Compound, Space group, Case, Functional, Remark, Result
clean AlN(10-10), -, "ordered monolayer of the phosphonic acid C11H26NO3P (R-PO(OH)2 → RPO3H* + H*, R = 11-aminoundecyl, H* on a surface anion)", rev-vdW-DF2, "this kind of calculation missed its lab check; at one density or more, protons moved, so the layer isn't quite the equation's product; at one density or more, the molecules pull a cation off the surface, and may etch it", "packing density with the lowest energy per molecule (out of 2.59, 3.24 and 4.32) 3.24 molecules/nm²"
V_O near an interface of the Al-doped HfO2/SiO2/Si(001) stack, -, "0.8 Å into the amorphous SiO2 from interface 2, the first interface of SiO2 with HfO2, total charge 0, reaction: Si-Si + a free H atom → Si• + H-Si, or a bridge of H", r²SCAN+rVV10, one path at one site in one model; may include a change elsewhere in the stack; not checked against measurements, energy of the transition state relative to the neutral site alone and a free H atom -0.07 eV; energy of the final state relative to the neutral site alone and a free H atom -0.98 eV
subsurface H interstitial at the Ir(211) stepped surface, -, "the most weakly bound atom of an adsorbed layer of 15.1 H atoms/nm² (11 per cell), with the others left on the surface, most stable site 2.15 to 4.3 Å deep", rev-vdW-DF2, -, height of H above the clean surface's top atoms -3.60 Å; distance from H to the nearest Ir 1.87 Å; distance from H to the nearest other H of the layer 4.77 Å; Bader charge of H 0.00 e
monoclinic zirconium dioxide, "P2_1/c, monoclinic", "aluminum substitutional on zirconium next to an yttrium substitutional on zirconium (Al_Zr–Y_Zr), charge -1, spin 1/2, about C1 symmetry, nucleus: Zr with 7 O at 2.03 to 2.33 Å, 3.72 Å from the atom with the most spin", DD-PBE0 on HSE06 geometries, this charge is never the stable one, quadrupole coupling eQVzz/h of ⁹¹Zr -28.5 MHz; net spin on the atom (in its Voronoi cell) 0.000 electrons
cobalt (Co), "Fm-3m, cubic", "A step (close-packed, with a square microfacet) on the (111) surface, unreconstructed, one layer high, from the vicinal (335) surface with terraces 7.8 Å wide", RPBE on rescaled PBEsol geometries, the same calculation in r2SCAN+rVV10 missed its lab check, step formation energy per period 422 meV; step formation energy per length 168.0 meV/Å
the reaction NiCp(NO)* → Ni(Cp)* + NO* on Si-terminated NiSi2(111) precovered with 5.2 I per nm², -, 1.15 nm² cell, harmonic transition-state theory on r²SCAN+rVV10//rev-vdW-DF2, "the same calculation in rev-vdW-DF2 missed its lab check on clean surfaces' barriers; may be too fast, as any rise to the separated fragments isn't counted", "log10 of the reaction probability per collision from the gas (300 °C, if the layer doesn't block it) -0.7"
TS of the gas-phase ligand exchange Hf(CH3O)4 + SiH3N(CH3)2 → Hf(N(CH3)2)(CH3O)3 + SiH3OCH3, -, singlet path, ωB97X-D3(BJ), -, magnitude of the imaginary frequency 45 cm-1; total Hirshfeld charge on the first reactant's atoms 0.03 e
a-InGaZnO (In:Ga:Zn = 2:1:3), -, "In atom (bonded to 6 O; 3.93 Å from the defect) at interstitial H (charge -1; as H on metal; nearest metals Zn at 1.7 Å, In at 1.9 Å, Zn at 2.9 Å, Zn at 3.4 Å and Ga at 3.5 Å)", r2SCAN, "such values missed their lab check, which had only other elements; a learned potential made the glass; usually not the lowest form at this charge; includes a lasting rearrangement of the glass", quadrupole coupling C_Q of ¹¹⁵In 196 MHz; field-gradient asymmetry η 0.07
gas-phase dissociation Pd(OH)(dmap) → Pd(OH) + dmap, -, dmap: 1-dimethylamino-2-propoxo, PBE0-D3(BJ)//ωB97X-D3(BJ), not checked against measurements, bond dissociation energy at 0 K 2.94 eV
aqueous Ti–N bond scission via acid hydrolysis with H3O⁺ in a TiF3-NH2 cluster representing the oxidized surface of titanium nitride, -, "3 further explicit waters, etchant at 1 mol/L, hydrolysis", ωB97M-V/SMD//B3LYP-D4, this method missed its lab check; includes the metal's uptake of water; the metal may hold too few waters, electronic energy of the reactant complex relative to the separated reactants -169.6 kJ/mol; electronic energy of the transition state relative to the separated reactants (Ti-N breaks) -104.9 kJ/mol; electronic energy of the product complex relative to the separated reactants -199.8 kJ/mol
bare W(110), -, "band of the skeletal bend at C bonded to two C, N and two W (mixed with the symmetric W-C stretch of C bonded to two C, N and two W; the 3rd highest in wavenumber of 3 such; one mode per cell) at the reacting site after the step aniline → NHPh* + H* (aniline dissociates at a bond to H), 1.1 nm² cell", rev-vdW-DF2, such values missed their lab check in r2SCAN+rVV10; the product may have lower forms, harmonic wavenumber 337 cm-1
amorphous InGaZnO4 generated with a cooling rate of 270 K/ps, -, "O atom (bonded to 3 In and 1 Zn; 2.56 Å from the defect) at an O vacancy with one H 3.6 Å away (charge -1; as H on metal; the missing O was bonded to 2 In and 1 Ga; the metals nearest to the vacant site are Zn at 1.5 Å, In at 1.9 Å, Zn at 2.1 Å, Zn at 2.6 Å and Ga at 3.0 Å)", r2SCAN, "such values missed their lab check; a learned potential made the glass; metals trap two of the electrons, and in HSE06 such forms are almost never as stable as charge +1; includes a lasting rearrangement of the glass", quadrupole coupling C_Q of ¹⁷O 1.45 MHz; field-gradient asymmetry η 0.48
bilayer of GaSe-type In2SSe (S-In-In-Se from the bottom) on GaSe-type In2SSe (Se-In-In-S from the bottom) midway between AbbA BccB and AbbA CaaC stacking, -, "sites lettered from the bottom, anions in capitals", optB86b-vdW, not checked against measurements; sensitive to the choice of valence shells, energy relative to AbbA BccB stacking 23.14 meV per unit cell; interlayer spacing between the facing atomic planes 3.047 Å
monoclinic hafnia, "P2_1/c, monoclinic", "lutetium substitutional on hafnium next to a tin substitutional on hafnium (Lu_Hf–Sn_Hf), charge +1, spin 1, about C1 symmetry, nucleus: Hf with 7 O at 2.01 to 2.34 Å, 3.77 Å from the atom with the most spin", r²SCAN on HSE06 geometries, -, net spin on the atom (in its Voronoi cell) -0.015 electrons
bulk ZnSe (F-43m) in which 3.12% of the selenium sites are occupied by chlorine (impurity density 6.9×10²⁰ cm⁻³), -, "periodic array of neutral dopants, at the undoped r2SCAN lattice, no spin-orbit coupling", r2SCAN, not checked against measurements; the sampled k-points may miss some valleys, Fermi level above the conduction band edge 1.127 eV
"vacancy-compensated Nd-doped Pca2₁ ZrO2, Nd on 6.25% of cation sites and vacancies on 1.56% of O sites", -, "(111) film at +2% biaxial strain, one quasi-random Zr30Nd2O63 cell, single domain, axis 1 the long one and 3 along the polarization as counted from fluorite", r2SCAN, not checked against measurements, elastic constant C44 71 GPa; elastic constant C55 43 GPa; elastic constant C66 78 GPa